We ran r²SCAN on HoAu2 intermetallic (I4/mmm, #139) and found that its N(EF) is 0.33 per eV per atom.